- Hf2HgI2Br2 (C2/m, No. 12): DFT (r2SCAN) (remark: doubtful) harmonic average of the effective mass of holes over crystal directions 1.041 m_e
- LaBiRuAlO6 (R3, No. 146), external pressure of 6 GPa: DFT (r2SCAN) near-Fermi-level density of states (DOS, window half-width ≈ 0.2 eV) 0.398 states/eV per atom, spin polarisation of the electronic states near the Fermi level -99.87 %, maximum site-projected spin moment 0.643 Bohr magnetons
- Co2LiSn (Fm-3m, No. 225): DFT (r2SCAN) lowest optical phonon frequency at Γ (imaginary shown as negative) 208.1 cm⁻¹
- ScBrI2 (C2/m, No. 12): HSE06+D3 lattice constant a 13.45 Å, length of lattice vector b 5.743 Å, lattice parameter c 7.988 Å, density 4.308 g/cm^3, ⟨d_NN⟩ 2.765 Å, conventional unit-cell parameter β 108.8 °
- KNaBa2Br6 (R3, No. 146): DFT-PBEsol CBM effective mass 0.37 m_e
- BaSrAu2Ga2Sn4 (Amm2, No. 38): DFT (r2SCAN) formation energy per atom -0.55 eV/atom
- barium hexafluorosilicate (R-3m, No. 166), uniaxial [0001] strain of +3%: DFT (r2SCAN) lowest optical phonon frequency at Γ (imaginary shown as negative) -29.11 cm⁻¹
- LuScAu2O6 (P2/m, No. 10): AM05 (remark: doubtful: the gap is so narrow that the bands may be crossed or inverted) theoretical smallest direct gap 0.626 eV
- InGaAlP3 (Cc, No. 9): DFT-PBEsol (remark: doubtful) CBM effective mass 0.35 m_e
- CaPdBi2O6 (R3, No. 146): DFT (r2SCAN) formation energy per atom -1.43 eV/atom
- CoNiCuAl2 (P3m1): DFT (LDA) near-Fermi-level density of states (DOS, window half-width ≈ 0.2 eV) 0.544 states/eV per atom
- MgRh2ZnGa2 (P-3m1, No. 164): PET-MAD-S 1.6 (machine-learned potential) (remark: without LO-TO splitting) highest phonon wavenumber at q = 0 (without LO–TO splitting) 319 cm⁻¹
- InAl2P2Sb (Cm, No. 8), uniaxial [100] strain of +2.4%: SOGGA11-X theoretical smallest direct gap 3.345 eV
- AlSb3S2Se4 (Cm, No. 8): LAK (remark: doubtful: it includes the strain energy of another functional's geometry) formation energy per atom -0.35 eV/atom
- Ni2CuAuSn8 (I4/mmm, No. 139): PET-OMat-S (machine-learned potential) isotropic aggregate V_S 1.325 km s⁻¹, θ_D from the mean sound velocity 157.8 K
- La2PtNiN (P4/mmm): DFT (r2SCAN) lattice constant a 5.168 Å, lattice parameter c 3.684 Å, density 9.208 g/cm^3, ⟨d_NN⟩ 2.405 Å
- Ge2SiC (R3m, No. 160): DFT (r2SCAN) cell volume per atom 16.6 A^3/atom
- ScInGaAl (Pmmm, No. 47): r2SCAN+SOC near-Fermi-level density of states (DOS, window half-width ≈ 0.2 eV) 0.401 states/eV per atom
- TiSi4TaC6 (P3m1, No. 156), (10-10) in-plane biaxial strain of +2.4%: DFT (r2SCAN) lattice parameter c 16.26 Å, density 4.821 g/cm^3, ⟨d_NN⟩ 1.933 Å, min. C–1NN distance 1.896 Å, maximum distance from C to its first-shell neighbors 2.189 Å, out-of-plane strain normal to (10-10) -1.123 %
- TaNbGeSi3 (P4mm): DFT (r2SCAN) theoretical bandgap 0.00 eV
- Sr2GeN2F2 (P-3m1, No. 164): r2SCAN+D3(BJ) cell volume per atom 18.5 A^3/atom
- Cs3SO4H (P-43m, No. 215): SevenNet-0 (machine-learned potential) cell volume per atom 25.1 A^3/atom
- Ta2AuAl (Cmm2, No. 35): DFT (r2SCAN) near-Fermi-level density of states (DOS, window half-width ≈ 0.2 eV) 0.461 states/eV per atom, mean Fermi speed 4.316 10⁵ m/s, Drude plasma energy ħω_p averaged over directions 4.203 eV, orientationally averaged ρλ figure of merit 15.85 10⁻¹⁶ Ω m²
- Ag2HgGeTe4 (I-4, No. 82), +1.5% (001) biaxial strain, out-of-plane dimension fixed: DFT (r2SCAN) energy relative to the unstrained structure 3.968 meV atom⁻¹, mean in-plane stress (negative in compression) 1.260 GPa